Calculations on SnZn$_2$SiP$_4$ (I$\bar{4}$, #82) with a learned potential, on slabs that it relaxed and DFT didn't yield a Wulff-averaged surface energy from slabs optimized by a machine learning interatomic potential without DFT relaxation of 1.09 J/m^2, an area fraction of the dominant facet family in the Wulff shape (MLIP-relaxed slabs, no DFT relaxation) of 43 %, a Wulff shape flatness (MLIP-relaxed slabs, no DFT relaxation) of 1, an elongation of the equilibrium crystal shape from slabs relaxed with a machine-learned potential rather than DFT of 1.05 and an ECS sphericity from MLFF-relaxed slabs without DFT relaxation of 0.95.

Calculations on Cu$_2$KGeSe$_4$ (I$\bar{4}$2m, #121) with a learned potential, on slabs that it relaxed and DFT didn't yield a Wulff-averaged surface energy from slabs optimized by a machine learning interatomic potential without DFT relaxation of 0.28 J/m^2, an area fraction of the dominant facet family in the Wulff shape (MLIP-relaxed slabs, no DFT relaxation) of 41 %, a Wulff shape flatness (MLIP-relaxed slabs, no DFT relaxation) of 1, an elongation of the equilibrium crystal shape from slabs relaxed with a machine-learned potential rather than DFT of 1.26 and an ECS sphericity from MLFF-relaxed slabs without DFT relaxation of 0.89.

Calculations on B2 AlRu (Pm$\bar{3}$m, #221) with a learned potential, on slabs that it relaxed and DFT didn't yield a Wulff-averaged surface energy from slabs optimized by a machine learning interatomic potential without DFT relaxation of 2.83 J/m^2, an area fraction of the dominant facet family in the Wulff shape (MLIP-relaxed slabs, no DFT relaxation) of 63 %, a Wulff shape flatness (MLIP-relaxed slabs, no DFT relaxation) of 1, an elongation of the equilibrium crystal shape from slabs relaxed with a machine-learned potential rather than DFT of 1 and an ECS sphericity from MLFF-relaxed slabs without DFT relaxation of 0.96.

With a learned potential, on slabs that it relaxed and DFT didn't, we obtain for NaB$_3$As (P$\bar{3}$m1, #164) a Wulff-averaged surface energy from slabs optimized by a machine learning interatomic potential without DFT relaxation of 0.69 J/m^2, an area fraction of the dominant facet family in the Wulff shape (MLIP-relaxed slabs, no DFT relaxation) of 70 %, a Wulff shape flatness (MLIP-relaxed slabs, no DFT relaxation) of 4.35, an elongation of the equilibrium crystal shape from slabs relaxed with a machine-learned potential rather than DFT of 1 and an ECS sphericity from MLFF-relaxed slabs without DFT relaxation of 0.65.